Q: What does r2SCAN+rVV10 give for tetragonal ScPO4 (100) with a hexagonal LaGa2 (10-11) overlayer?
A: The shortest distance across is 2.39 Å and the interface dipole is -0.63 eV.

Q: What does r2SCAN give for an AuMo gate electrode on a-ZrO2 (remark: a learned potential made the glass; this method failed a lab check: effective work function on HfO₂)?
A: The effective work function is 4.370 eV.

Task: estimate the r2SCAN with HSE06 band edges result for a crystalline Nb3TaC4 gate electrode on a-HfO2, with 4.5 interfacial O atoms per nm² (remark: a learned potential made the glass; doubtful).
Answer: hole barrier 3.96 eV

Q: What does r2SCAN+rVV10 with HSE06 band edges give for orthorhombic Rb2PtS2 (011)/rhombohedral Sr2NBr (0001)?
A: The valence offset (film less substrate) is 1.58 eV and the conduction offset (film less substrate) is 1.11 eV.

Task: estimate the r2SCAN+rVV10 result for monolayer PtTe2 on NiSi2(111).
Answer: unrelaxed work of separation 0.634 J/m², spacing 2.539 Å, work function of the contact 4.675 eV and change of vacuum level on adding the sheet -0.050 eV

Task: estimate the r2SCAN result for a Ni3Ru gate electrode on a-Al2O3 (remark: a learned potential made the glass; this method failed a lab check: effective work function on HfO₂).
Answer: effective work function 4.499 eV

Task: estimate the r2SCAN+rVV10 with HSE06 band edges result for hexagonal MnSb (10-10) on spinel ZnAl2S4 (110) (remark: this method failed a lab check: a barrier's change between two metals on one substrate).
Answer: electron barrier 0.89 eV and hole barrier 2.53 eV

Task: estimate the r2SCAN+rVV10 result for MoSeS/WSeTe bilayer.
Answer: binding energy 18.04 meV/Å², spacing 3.661 Å and interface dipole 0.172 eV